Calculated properties

harmonic transition-state theory on RPBE//rev-vdW-DF2 run on the reaction CHNH* → CNH* + H* on Si-terminated hexagonal MoSi2(10-11) finished: base-10 logarithm of the forward reaction rate constant in s⁻¹ at 200 °C = 0.6, base-10 logarithm of the forward reaction rate constant in s⁻¹ at 300 °C = 2.9, base-10 logarithm of the forward reaction rate constant in s⁻¹ at 400 °C = 4.5, log10 kb (s⁻¹ per site, unit coverages) at 300 °C = 6.5
harmonic transition-state theory on r2SCAN+rVV10//rev-vdW-DF2 run on bond scission in adsorbed SiH3Cl yielding SiH2Cl* + H* on the Si/Ti-terminated (131) plane of the C54 polymorph of TiSi2 (Miller indices for a < b < c) (remark: the same calculation in rev-vdW-DF2 missed its lab check on barriers; it probably has a faster way to split) finished: base-10 logarithm of the forward reaction rate constant in s⁻¹ at 200 °C = 13.0, base-10 logarithm of the forward reaction rate constant in s⁻¹ at 300 °C = 13.1, base-10 logarithm of the forward reaction rate constant in s⁻¹ at 400 °C = 13.1, log10 kb (s⁻¹ per site, unit coverages) at 300 °C = 9.8, log₁₀ of the surface reaction probability per collision from the gas phase at 300 °C = 0.0